formula & space group & system & method & remark & three-axis average of the transverse orbital MR at a field-mean free path product of 100 T nm [%] & three-axis average of the transverse orbital MR at a field-mean free path product of 1000 T nm [%] & ordinary (orbital) longitudinal magnetoresistance averaged over three axes at a field–mean-free-path product of 100 T nm [%] & ordinary (orbital) longitudinal magnetoresistance averaged over three axes at a field–mean-free-path product of 1000 T nm [%] \\
\hline
Sc2RuSi2 & C2/m & crystal structure from r²SCAN, cell edges b, c, a in order of increasing length & LAK + Boltzmann transport with a constant mean free path & not checked against measurements & 1.6 & 53 & 0.87 & 22 \\
La5Pb3P & P63/mcm & r2SCAN lattice parameters and atomic positions & r2SCAN + Boltzmann transport with a constant mean free path & not checked against measurements; its Fermi surface is small, so slight doping could change this greatly & 8.1 & 260 & 2.4 & 19 \\
LaNi5P3 & Cmcm & r2SCAN cell and atomic positions, with b > c > a & LAK + Boltzmann transport with a constant mean free path & not checked against measurements & 2.1 & 42 & 0.80 & 13 \\
Zr2SnC MAX phase & - & r2SCAN lattice parameters and atomic positions & PBEsol + Boltzmann transport with a constant mean free path & not checked against measurements & 0.83 & 26 & 0.35 & 7.9 \\
Lu3Ni2Ge3 & Cmcm & r2SCAN structure, axes a < b < c & r2SCAN+SOC + Boltzmann transport with a constant mean free path & not checked against measurements & 2.6 & 78 & 0.32 & 6.2 \\
Na5Sn2 & R-3m & r2SCAN structure & HSE06 + Boltzmann transport with a constant mean free path & not checked against measurements & 0.48 & 23 & 0.28 & 15 \\
Ta3Ni2Si & Fd-3m & r2SCAN lattice parameters and atomic positions & r2SCAN+SOC + Boltzmann transport with a constant mean free path & not checked against measurements & 5.0 & 100 & 1.9 & 24 \\
Li3In2 & R-3m & r2SCAN structure & HSE06 + Boltzmann transport with a constant mean free path & not checked against measurements & 0.82 & 21 & 0.38 & 16 \\
BaAg2 & P6/mmm & r2SCAN lattice parameters and atomic positions & PBEsol + Boltzmann transport with a constant mean free path & not checked against measurements & 1.2 & 43 & 0.75 & 13 \\
beta-PdCu & - & r2SCAN lattice parameters and atomic positions & LAK + Boltzmann transport with a constant mean free path & not checked against measurements & 0.87 & 19 & 0.32 & 4.1 \\
CaAuIn & Pnma & crystal structure from r2SCAN, cell edges b, a, c in order of increasing length & r2SCAN+SOC + Boltzmann transport with a constant mean free path & not checked against measurements & 2.5 & 51 & 0.69 & 15 \\
polarite (Pd2PbBi) & - & crystal structure from r2SCAN, cell edges b, a, c in order of increasing length & r2SCAN + Boltzmann transport with a constant mean free path & not checked against measurements & 3.6 & 64 & 1.5 & 23 \\
hexagonal Laves phase ReBe2 & - & r2SCAN lattice parameters and atomic positions & PBEsol + Boltzmann transport with a constant mean free path & not checked against measurements & 1.2 & 38 & 0.60 & 14 \\
CaAg & Cmcm & r2SCAN cell and atomic positions, with b > c > a & PBEsol + Boltzmann transport with a constant mean free path & not checked against measurements & 1.4 & 37 & 0.56 & 14 \\
alpha-WB & I41/amd & r2SCAN structure & PBEsol + Boltzmann transport with a constant mean free path & not checked against measurements & 1.3 & 38 & 0.65 & 19 \\
La2Ni2Zn & Immm & r2SCAN structure, axes a < b < c & r2SCAN+SOC + Boltzmann transport with a constant mean free path & not checked against measurements & 2.1 & 59 & 0.81 & 22 \\